1. zinc blende Ge0.5Si0.5, Se_{Ge}, ordered model, charge +1, 1 unpaired electron: r²SCAN d_NN(Se–Si) 2.52 angstrom, k_stretch(Se–Si) for the nearest Si 2.7 eV/Å², selenium–silicon separation for the 2nd through 4th closest neighboring silicon atoms 2.57 angstrom, bond-stretching force constant between selenium and each of its 2nd to 4th closest silicon atoms 1.2 eV/Å²